r²SCAN+rVV10 predicts that Se4WZr (Pmmn) has a net moment of 0.00 μB/atom.

r2SCAN meta-GGA predicts that In3O5 (Cmcm) has a net moment of 0.00 μB/atom.

r2SCAN meta-GGA predicts that B4Mn3 (Immm) has a net moment of 1.01 μB/atom.

r²SCAN+rVV10 gives AlInNbSe5 (P1) (remark: the magnetic order is undecided) a net moment of 0.11 μB/atom.

r2SCAN meta-GGA gives BiAtO2 (R-3m) a net moment of 0.00 μB/atom.

r²SCAN+rVV10 predicts that Bi2Sn2O5 (P21) has a net moment of 0.00 μB/atom.

r2SCAN meta-GGA predicts that Ni3AlSn (P4/nmm) has a net moment of 0.00 μB/atom.

r2SCAN meta-GGA predicts that B3Co3CrMn2 (Pmma) has a net moment of 1.18 μB/atom.

r2SCAN meta-GGA gives B2Fe4V5 (Cmmm) a net moment of 0.39 μB/atom.

r²SCAN+rVV10 gives HgGeMoBr6 (C2/m) a net moment of 0.00 μB/atom.

r2SCAN meta-GGA gives In2O6Ru (I-42m) a net moment of 0.00 μB/atom.

r2SCAN meta-GGA gives BeCoMn2 (P4_2/mnm) a net moment of 0.00 μB/atom.

r2SCAN meta-GGA gives Ba4Mo3O12Tc (Im-3m) a net moment of 0.00 μB/atom.

r²SCAN+U gives FeHfNiO5 (Cmc2_1) a net moment of 0.00 μB/atom.

r²SCAN+rVV10 predicts that Cu2Ga2Se5Ta (P1) has a net moment of 0.00 μB/atom.

r2SCAN meta-GGA predicts that Cu3GaMn6 (P4/nmm) has a net moment of 0.00 μB/atom.

r²SCAN+rVV10 predicts that zinc cyanamide (Cmc2_1) has a net moment of 0.00 μB/atom.

r²SCAN+U predicts that Fe4O12SrV2 (R-3) has a net moment of 0.00 μB/atom.

r2SCAN meta-GGA gives Cs2O7Se2 (C2/c) a net moment of 0.00 μB/atom.

r²SCAN+rVV10 predicts that GdN4NbSi (Cc) has a net moment of 0.00 μB/atom.

r²SCAN+rVV10 predicts that Cs5InTe4 (I-42m) has a net moment of 0.00 μB/atom.

r2SCAN meta-GGA gives BaFeHHfN2PSr (P4/nmm) a net moment of 0.00 μB/atom.

r2SCAN meta-GGA predicts that SrCeBiAuO6 (P2/m) has a net moment of 0.00 μB/atom.

r²SCAN+rVV10 predicts that α-stannous oxide (P4/nmm) has a net moment of 0.00 μB/atom.

r²SCAN+rVV10 predicts that AgTaSb2S6 (Cc) has a net moment of 0.00 μB/atom.

r2SCAN meta-GGA gives Nb2O6Ru (P321) a net moment of 0.00 μB/atom.

r²SCAN+rVV10 gives In2N3Y (Cmc2_1) a net moment of 0.00 μB/atom.

r²SCAN+rVV10 gives NbRuS4 (Pc) a net moment of 0.00 μB/atom.

r²SCAN+rVV10 predicts that NbV2Se6 (P-31m) has a net moment of 0.34 μB/atom.

r2SCAN meta-GGA predicts that La2O6RhY (R-3) has a net moment of 0.00 μB/atom.

r2SCAN meta-GGA predicts that RbBC8 (P-62m) has a net moment of 0.00 μB/atom.

r²SCAN+rVV10 gives In2Se5Zn2 (I-4) a net moment of 0.00 μB/atom.